According to r²SCAN, Ba₂LuWO₆ in Fm3̄m, no. 225 has a D_calc of 8.34 g cm⁻³, an energy relative to competing phases of 14 meV/atom and an atomization energy per atom of 6.45 eV atom⁻¹.
According to r2SCAN+rVV10, Tl₅V₂Cl₉ in F222, no. 22 has a D_calc of 5.52 g cm⁻³ and an atomization energy per atom of 3.48 eV atom⁻¹.
At the r²SCAN level, Mn₄BeAl₃ in P4/mmm, no. 123 shows a D_calc of 4.89 g cm⁻³, an energy relative to competing phases of 57 meV/atom, an atomization energy per atom of 3.67 eV atom⁻¹ and an electronic density of states at the Fermi level N(EF) of 0.32 per eV per atom.
At the r²SCAN level, K₂MgGe₄ in F4̄3m, no. 216 shows a D_calc of 3.07 g cm⁻³ and an atomization energy per atom of 2.86 eV atom⁻¹.
According to GGA-PBE, Ca₂AlSbO₆ in Fm3̄m, no. 225 has a D_calc of 4.67 g cm⁻³, an energy relative to competing phases of 89 meV/atom and an atomization energy per atom of 5.30 eV atom⁻¹.
In the lab, Mg2Ni (P6222) shows a density of 3.46 g/cm³ (Mg2Ni type). At the r²SCAN level, hexagonal Mg₂Ni in P6₂22, no. 180 shows a D_calc of 3.55 g cm⁻³, an energy relative to competing phases of -32 meV/atom, an atomization energy per atom of 2.81 eV atom⁻¹ and an electronic density of states at the Fermi level N(EF) of 0.47 per eV per atom.
According to r²SCAN, Cs₂NiF₄ in I4/mmm, no. 139 has a D_calc of 5.15 g cm⁻³ and an atomization energy per atom of 4.05 eV atom⁻¹.
According to r2SCAN+rVV10, Tl₂InAlTe₄ in I4̄2m, no. 121 has a D_calc of 6.89 g cm⁻³, an energy relative to competing phases of 3 meV/atom and an atomization energy per atom of 3.15 eV atom⁻¹.